Computed values

| compound | space group | case | functional | remark | result |
|---|---|---|---|---|---|
| SnSi5C6 | P3m1 | B substituting for C (site 1 of 6), 1 in 18 | PBE | - | calculated largest energy gap near the Fermi level 1.148 eV; calculated energy separation between the highest filled and lowest empty states 0.000 eV |
| tetragonal BaSrZrSnO6 | I-4 | - | r2SCAN | - | ΔE_mix vs. I4/m Sr2ZrSnO6 and I4/m Ba2ZrSnO6 10.16 meV atom⁻¹ |
| hexagonal caesium cadmium bromide (CsCdBr3) | P6_3/mmc | (10-10)-oriented surface, 19.8 Å slab | r2SCAN | - | surface energy σ 0.10 J/m² |
| Pt2Pd3 | - | (100) film, about 8 Å thick ({211} on the underlying cubic axes), with Ru for the outermost Pd | PBE | - | work function 4.93 eV |
| PtO2 | P63mc | - | HSE06@PBE | - | calculated minimum direct energy gap 3.440 eV |
| chalcopyrite magnesium silicon phosphide | I-42d | neutral P vacancy, supercell size: 32 atoms, reference: pure elements | PBEsol+D3 | doubtful: it includes the strain energy of another functional's geometry | defect formation energy 2.88 eV |
| rhombohedral HfTiSi2 | R-3m | (11-20)-oriented surface, 5.7 Å slab | PET-OMAD-S (machine-learned potential) | - | surface energy σ 2.10 J/m² |
| hexagonal Pd12Zr2GeSi3 | P-6 | - | r2SCAN | - | density ρ 9.862 g/cm³; average distance from each atom to its closest neighbor 2.594 Å; length of lattice vector a 7.268 Å; c 5.949 Å; mean Ge–neighbor distance (9 nearest neighbors) 2.714 Å; mean Zr–neighbor distance (9 nearest neighbors) 2.733 Å |
| cubic Co3NiAl4 | Im-3m | - | PBE | - | total magnetic moment per atom 0.10 μB per atom |
| beta-NaFeO2-type zinc germanium nitride | - | (100)-oriented surface, 8.2 Å slab | PBEsol | - | average distance from each atom to its closest neighbor 1.834 Å; slab thickness between the outermost nuclei 6.596 Å; min. internuclear distance 1.755 Å |
| hexagonal SiPb | P6_3mc | (11-20)-oriented surface, 4.4 Å slab | PBE | - | calculated energy gap 0.46 eV |
| trigonal ScGe2SbSe5 | P3m1 | two-dimensional structure, 1 layer thick | HSEsol | doubtful | valence band maximum below the vacuum level 5.25 eV |
| orthorhombic RuVO4 | Cmmm | (100)-oriented surface, 13.0 Å slab | PBEsol | - | average distance from each atom to its closest neighbor 1.883 Å; slab thickness between the outermost nuclei 12.27 Å; min. internuclear distance 1.774 Å |
| β′-CuZn | - | (110)-oriented surface, 10.3 Å slab | PBE | - | work function 4.52 eV |
| trigonal Ga3PAs2 | P3m1 | neutral antisite Ga on the As sublattice (site 1 of 2), +0.5% biaxial strain in the (0001) plane (cubic {111}), 24-atom supercell | r2SCAN | - | calculated energy separation between the highest filled and lowest empty states 0.000 eV |
| hexagonal ZrSSe | P6_3mc | neutral Zr interstitial, supercell size: 24 atoms, reference: pure elements | PBE+D3(BJ) | - | defect formation energy -4.09 eV |
| orthorhombic NiGe | Pnma | (010) surface, 5.2 Å film | PBEsol | - | work function 4.53 eV |
| orthorhombic MnNiP | Pnma | - | PBE | - | length of lattice vector a 5.869 Å; cell parameter along the b axis 3.439 Å; c 6.760 Å; density ρ 7.040 g/cm³; average distance from each atom to its closest neighbor 2.241 Å; min. internuclear distance 2.182 Å |
| trigonal InAlN2 | P3m1 | neutral Al vacancy, supercell of 36 atoms | PBEsol | doubtful: the moment doesn't fit the electron count, so bands are partly filled on this k-mesh | net μ_spin per cell 2.871 μ_B; maximum local spin moment 0.424 μ_B |
| orthorhombic tantala (Ta2O5) | Cmmm | (110)-oriented surface, 11.1 Å slab | HSE06 | - | valence band maximum below the vacuum level 7.59 eV |
| Ge3N4 | - | (0001) film, about 8 Å thick | PBE | - | electron affinity χ 5.24 eV |
| tetragonal Co2ZrSi2 | I4/mmm | (100)-oriented surface, 7.4 Å slab | PBE | - | work function 4.26 eV |
| trigonal Co2Cu | P-3m1 | Zn-on-Co substitution, 1 of 18 replaced | PBEsol | - | length of lattice vector a 2.468 Å; c 6.123 Å; ⟨dNN⟩ (dopant site, 12-fold coordination) 2.500 Å; ΔV/V (per-atom volumes) 0.757 % |
| monoclinic BiSbS3 | C2/m | - | PET-OMat-S+D3(BJ) (machine-learned potential) | - | cell volume per atom 24.0 Å3/atom |